First-principles data

compound; system; method; remark; mean length of the stretching bonds [Å]
OH-terminated α-cristobalite SiO2(101) with 4.9 single Si-OH groups per nm²; band of the O-H stretch of OH bonded to Si (one mode per cell) at the reacting site after the step O-HfCl3* + tBuOH → O-HfCl2(OtBu)* + HCl (earlier: HfCl4 binds at O-H and loses Cl as HCl), 1.6 nm² cell; rev-vdW-DF2; the product may have lower forms; 0.974